Simulation summary

Formula & Symmetry & Case & Functional & Remark & Result \\
\hline
bare wurtzite ZnO(10-10) & - & surface Zn atom (bonded to 3 O, and to Cl of the adsorbate; level with the adsorbate-free surface's top heavy atom; one of 2 alike) beside intact adsorbed HfCl4, coverage 0.75 per nm² & r²SCAN+rVV10 & - & d_min(Zn–O) 1.87 angstrom; Zn-O bond length (max) 2.00 angstrom; Zn–Cl bond length to the adsorbate 2.37 angstrom \\
polar orthorhombic (Pca21) HfO2 with Sc on 6.25% of the cation sites and Mo on 3.12% of the cation sites & - & stress-free, one quasi-random Hf29Sc2MoO64 cell, single domain, axis 1 the long one and 3 along the polarization as counted from fluorite & PBEsol & not checked against measurements & piezoelectric charge coefficient (d33) -2.0 pm/V; piezoelectric charge coefficient (d31) -4.1 pm/V; piezoelectric charge coefficient (d32) -2.0 pm/V; piezoelectric charge coefficient (d15) -3.4 pm/V; piezoelectric charge coefficient (d24) 8.0 pm/V; effective thin-film piezoelectric constant d33,f, clamped in plane, along c -3.82 pm/V \\
single nickel adatom at the B-type step edge, with its triangular microfacet, on magnesium (0001) & - & - & RPBE & the adatom is metastable, as it's lower once it enters or rearranges the surface & energy change for attachment to the step from the lower terrace, relative to the terrace site -0.797 eV \\
amorphous In-Ga-Zn oxide (In:Ga:Zn = 1:4:1) & - & O atom (bonded to 1 In, 1 Ga and 1 Zn; 1.98 Å from the defect) at interstitial H (charge -1; as a hydroxyl; nearest metals Ga at 2.4 Å, Ga at 2.6 Å, Zn at 2.7 Å, Ga at 2.8 Å and In at 3.0 Å) & HSE06 on r²SCAN geometries & such values missed their lab check; a learned potential made the glass; it may ionize in a larger cell; metals trap two of the electrons, and in HSE06 such forms are almost never as stable as charge +1 & ¹⁷O NMR quadrupolar coupling parameter C_Q 4.16 MHz \\
gas-phase ionizing electron–Co(OAc)3 collision yielding Co(OAc)2 + OAc⁺ + 2e (fragment ion rearranged) & - & - & B2GP-PLYP-D3(BJ)//ωB97X-D3(BJ) & not checked against measurements & thermochemical threshold Eth(0 K) 9.46 eV \\
In2O3 (amorphous) & - & 11 O atoms (those within 4 Å of the defect) at an O vacancy (charge 0; the missing O was bonded to 4 In; nearest metals In at 2.0 Å, In at 2.2 Å, In at 2.5 Å, In at 2.5 Å and In at 3.4 Å) & r2SCAN & not checked against measurements; a learned potential made the glass; it may ionize in a larger cell & mean O 1s ΔBE (initial state, same atoms, defective minus defect-free) 0.18 eV \\
Nb on Hf's site near the interface of monoclinic HfO2(001) on amorphous SiO2 & - & 1.0 Å into the monoclinic HfO2 from interface 2, at a site bonded to 7 O, Fermi level at the VBM of monoclinic HfO2, against bcc Nb and hcp Hf & HSE06 & one site in one model; a hybrid's energy for a metal is a doubtful reference; not checked against measurements & E_form(q = +1) -0.78 eV; E_form(q = 0) 3.36 eV; E_form(q = -1) 8.48 eV \\
SiH3SiH2SiH2 adsorbed on the Si-precovered (13.7 nm⁻²), Co/Si-terminated (100) surface of CoSi & - & slab cell with a surface area of 1.17 nm² & RPBE//rev-vdW-DF2 & the same calculation in rev-vdW-DF2 missed its lab check on clean surfaces & formation energy ΔEf with respect to gaseous SiH4 and H2 -0.26 eV \\
bare monoclinic HfO2(-111) & - & surface Hf atom (bonded to 6 O, and to N of the adsorbate; 0.8 Å below the adsorbate-free surface's top heavy atom; one of 2 alike) beside intact adsorbed SiH2(NHtBu)2, coverage 0.76 per nm² & HSE06 ΔSCF on r²SCAN+rVV10 geometries & its lab check passed, but had no case like this; its calibration, in a metal, may not carry over; at best metastable, as a reacted form is lower; less sure for a transition metal in a compound & binding energy Eb of the hafnium 4f7/2 level with respect to the vacuum level of the surface without adsorbates (calibrated to one measured line) 21.52 eV \\
gas-phase dissociation Se(tBu)2 → Se(tBu) + tBu & - & - & PBE0-D3(BJ)//ωB97X-D3(BJ) & not checked against measurements & bond cleavage energy at 0 K 2.24 eV \\
gaseous IrOF3 & - & name: trifluorooxoiridium & G0W0@ωB97X-D3(BJ)//ωB97X-D3(BJ) & not checked against measurements & ionization energy of occupied level 13, counted from the highest, degenerate levels grouped 37.0 eV \\
CH3-terminated Si(111) & - & one impact of a neutral 25 eV Ar atom, normally incident, straight-line path 1.03 Å from one H at a height of 2.3 Å above the top and 1.30 Å from a second H at a height of 2.3 Å above the top, Ts = 0 K, depth positive into the host from its highest atom, negative above & r²SCAN molecular dynamics & one trajectory, not a mean & projectile–nearest-atom separation at 416.4 fs 2.47 angstrom \\
HfZrO4 & Pc & W on Hf's site next to interstitial O, polar orthorhombic phase, Hf and Zr in alternate (001) planes, charge -1, spin 1/2, about C1 symmetry, nucleus: O with 1 W at 2.10 Å, 2 Zr at 2.22 to 2.38 Å and 1 Hf at 2.31 Å, 2.1 Å from the atom with the most spin & DD-PBE0 on HSE06 geometries & - & a_iso(¹⁷O) 0.53 MHz; ¹⁷O anisotropic hfi parameter (A∥ − a)/2 -5.24 MHz; net unpaired spin inside the atomic Voronoi polyhedron 0.045 electrons \\
inward diffusion of H at the Rh(100) surface & - & the most weakly bound atom of an adsorbed layer of 10.4 H atoms/nm² (6 per cell), with the others left on the surface, from its most stable site up to 2.15 Å deep to that 2.15 to 4.3 Å deep & rev-vdW-DF2 & not checked against measurements; the saddle leads to a state with another adatom moved & Ea (overall, without ZPE) 0.35 eV; ΔE_ZPE (transition state minus initial state) 0.08 eV; frequency factor at 300 °C 5.9e+12 s⁻¹ \\
a-Si3N4 with F and NH (rearranged structure) & - & one impact of a neutral 5 eV H atom, normal incidence, aimed 0.1 Å from the highest Si atom, on a line passing 0.69 Å from an F 0.6 Å above the top and 0.10 Å from an Si 0.8 Å below the top, slab at 0 K, depths below the host's highest atom, negative above it & r²SCAN molecular dynamics & the total energy wasn't well conserved; one trajectory, not a mean; a learned potential made the glass & kinetic energy (KE) of the bombarding particle after 14.6 fs 3.89 eV; kinetic energy (KE) of the bombarding particle after 16.9 fs 3.99 eV; kinetic energy (KE) of the bombarding particle after 24.1 fs 0.51 eV; kinetic energy (KE) of the bombarding particle after 26.4 fs 1.83 eV; kinetic energy (KE) of the bombarding particle after 36.7 fs 3.47 eV; kinetic energy (KE) of the bombarding particle after 44.1 fs 3.28 eV \\
gas-phase dissociative ionization e⁻ + YCl3(NMe3) → YCl2(NMe3) + Cl⁺ + 2 e⁻ & - & - & PBE0-D3(BJ)//ωB97X-D3(BJ) & not checked against measurements & thermochemical threshold Eth(0 K) 18.64 eV \\